{"formula": "H2CoO2", "sg": "P-3m1", "case": "sheet, 2 layers", "xc": "r2SCAN+rVV10", "cleavage energy [J/m2]": 0.7}
{"formula": "Ni2Cu7", "sg": "P-31m", "case": "(10-10) surface, 3.7 Å film", "xc": "r2SCAN+rVV10", "electron work function [eV]": 4.4}